First-principles data

CaSc2Pd4Zn [R-3m] by DFT (r2SCAN) => unscreened Drude plasma energy 4.85 eV, minimum Drude plasma frequency over polarization directions 4.65 eV, lowest bulk plasmon energy 10.64 eV, plasmonic quality factor −ε1/ε2 at 633 nm 0.29, αs (opaque sample) 36 %, visible light transmittance of a 10 nm film 43 %
Zn6La2Ca [P6/mmm] by DFT (r2SCAN) => shear modulus 24.1 GPa, modulus of elasticity in tension 62.9 GPa, Poisson's ratio 0.30, calculated density 5.85 g cm⁻³, incompressibility K 50.3 GPa, universal elastic anisotropy index 0.70
Al2ScGe2 [P-3m1] by DFT (r2SCAN) => bulk modulus B0 81 GPa
La2TiCuAs2O2 [P-4m2] by DFT (r2SCAN) => formation energy from the elements -2.18 eV atom⁻¹
MgMnO2H2Cl2 [P3m1] by r²SCAN+U+rVV10 => atomic volume 13.0 A^3/atom
Hf5FeRh4 [P4/mmm] by r²SCAN+SOC => Fe orbital moment for magnetization along the c axis 0.040 μB, orbital moment per Fe atom (M ∥ a) 0.033 μB
MgB9N [R-3m] by hybrid DFT (HSE06) => calculated band-gap energy 2.37 eV
BiGa2Pt3 [Cmcm] by DFT (r2SCAN) => real part of the dielectric function at 633 nm -8.0, optical dielectric constant (imaginary part, 633 nm) 15
CoCeC2 [Cc] by DFT (r2SCAN) => EFG Vzz (Co) 3.41 ×10²¹ V/m², (Vxx − Vyy)/Vzz at the Co site 0.97, absolute value of eQV_zz/h at the cobalt nucleus 34.6 MHz, highest nuclear quadrupole resonance frequency of cobalt 6.67 MHz
Zn2IrTi [P21/m] by DFT (r2SCAN) => smallest zinc–zinc separation d_min 2.49 Å, shortest Ti–Ir bond length 2.59 Å
In4Mg3Sr2 [Cmce] by DFT (r2SCAN) => ρλ product along the least favorable axis 34.7 ×10⁻¹⁶ Ω m²
RhFeZr2 [P4/mmm] by DFT (r2SCAN) => atomic volume 17.0 A^3/atom
VO2 [P21/c] by hybrid DFT (HSE06) => calculated smallest direct gap 1.92 eV
GaIrRhCa2 [Imm2] by DFT (r2SCAN) => bulk modulus B0 93 GPa
C10H13ClO2 [P21] by r²SCAN+rVV10 => number of electrons in occupied 2p states per C atom 2.8, occupied C 2p band center relative to the valence band maximum -5.24 eV, number of electrons in occupied 1s states per H atom 0.7, occupied H 1s band center relative to the valence band maximum -5.34 eV, number of electrons in occupied 2p states per O atom 4.2, occupied O 2p band center relative to the valence band maximum -4.49 eV
Y5Fe2 [C2/c] by DFT (r2SCAN) => EFG Vzz (Fe) -2.47 ×10²¹ V/m², (Vxx − Vyy)/Vzz at the Fe site 0.76
BiCa2F2 [I4/mmm] by DFT (r2SCAN) => density of states at the Fermi energy including spin-orbit interaction 0.12 per eV per atom
CeSrLi2F8 [I-4] by DFT (r2SCAN) => mean atoms-in-molecules (AIM) charge on Li 0.92 e, mean atoms-in-molecules (AIM) charge on Sr 1.73 e, mean atoms-in-molecules (AIM) charge on Ce 2.69 e, mean atoms-in-molecules (AIM) charge on F -0.78 e
Na2LiBi [P63/mmc] by r²SCAN+rVV10 => formation energy from the elements -0.55 eV atom⁻¹
GaMnTa [Imma] by DFT (r2SCAN) => ρλ product along the least favorable axis 57.0 ×10⁻¹⁶ Ω m²
AlIr2Sr2 [Immm] by DFT (r2SCAN) => Sr 4d contribution to N(EF) in states per eV per Sr atom 0.22, Ir 5d contribution to N(EF) in states per eV per Ir atom 0.40, Al 3p contribution to N(EF) in states per eV per Al atom 0.25
BeLi2GeSe4 [I-4] by DFT (r2SCAN) => single-crystal elastic constant C16 -0.9 GPa
FeCo2GeO6 [R3] by hybrid DFT (HSE06) => calculated smallest direct gap 3.07 eV
RuMg2LaBa [P4/mmm] by DFT (r2SCAN) => wavelength of the dip in R(λ) 690 nm, reflectivity at the dip 40 %